Computed values

1. NbC [Fm-3m], neutral C vacancy, removed C referred to the pure element: DFT-r2SCAN (remark: not checked against measurements; the defect's cell may have distorted, which slightly raises its energy) defect formation energy 0.19 eV
2. NiAl [Pm-3m], neutral Ni vacancy, removed Ni referred to the pure element: r2SCAN+rVV10 on rescaled r2SCAN geometries (remark: not checked against measurements) defect formation energy 1.15 eV
3. CMo2 [Pbcn], neutral Mo vacancy defect, Δμ_Mo = 0 relative to the pure element: PBEsol on rescaled r2SCAN geometries (remark: not checked against measurements) defect formation energy 2.91 eV
4. AlN2Ti [I41/amd], neutral N vacancy defect, Δμ_N = 0 relative to the pure element: DFT-r2SCAN (remark: not checked against measurements) defect formation energy 4.16 eV
5. ZrSi2 [Cmcm], neutral Zr vacancy, removed Zr referred to the pure element: r2SCAN+rVV10 on rescaled r2SCAN geometries (remark: not checked against measurements) defect formation energy 3.74 eV
6. Hf [P63/mmc], neutral single vacancy: DFT-r2SCAN (remark: not checked against measurements) defect formation energy 2.55 eV [observed: Hf (α (hcp), P63/mmc): vacancy formation energy 2.45 eV]
7. Al [Fm-3m], neutral Al vacancy: DFT-r2SCAN (remark: not checked against measurements) defect formation energy 0.78 eV [observed: Al (fcc, Fm-3m): vacancy formation energy 0.67 eV]
8. Al2Au [Fm-3m], neutral Al vacancy defect, Δμ_Al = 0 relative to the pure element: RPBE on rescaled r2SCAN geometries (remark: not checked against measurements) defect formation energy 1.50 eV